DFT results

Formula, Symmetry, System, Functional, Remark, Result
GaAs, F4̄3m, "Cu_i at the 30° As-core Shockley partial, Burgers vector 1/6⟨112⟩, line along ⟨110⟩, glide plane (111), core structure: glide set, with its core atoms paired along the line, one defect per 16.0 Å of line", HSE06 on r²SCAN geometries, "the same calculation in r2SCAN missed its lab check in Si; includes the potential of a charged line, which depends on the cell", "binding energy to the dislocation (positive if they attract, Fermi level at mid-gap, charge -1 at the core and +1 in the bulk) 1.13 eV"
"cation–anion codoped Pca2₁ Hf₀.₅Zr₀.₅O₂ (V on 6.25% of cation sites, N on 3.12% of anion sites)", -, "stress-free, one quasi-random Hf15Zr15V2O62N2 cell, single domain, axis 1 the long one and 3 along the polarization as counted from fluorite", r²SCAN+rVV10, not checked against measurements, elastic constant C11 320 GPa; elastic constant C22 379 GPa; elastic constant C33 377 GPa; elastic constant C23 122 GPa; elastic constant C13 91 GPa; elastic constant C12 120 GPa